Calculated properties

rev-vdW-DF2 gives an ordered monolayer of the thiol C10H5F17S (R-SH → RS* + ½ H2, R = 1H,1H,2H,2H-perfluorodecyl) on clean θ-TaN(0001) slab terminated in Ta (1-molecule cell, 3.36 molecules/nm²) a number of gauche defects in the chains of 0 per cell, a mean number of surface anchoring bonds of 3 per molecule and a mean bonding distance between sulfur in the molecule and tantalum in the surface of 2.55 angstrom.
DFT-PBEsol predicts that a single W adatom on Ru(0001) with Zn in a quarter of its top layer (remark: the added element's arrangement is assumed) has a closest Ru separation at the diffusion saddle point (lowest-barrier hop) of 2.19 angstrom, a h_TS of the easiest hop (zero at the clean surface's outermost atom) of 1.42 angstrom, an atoms-in-molecules (AIM) charge at the saddle point of the minimum-barrier hop of 0.42 e and an unsigned Hirshfeld spin moment of the adatom in the transition state for the easiest hop of 0.00 μ_B.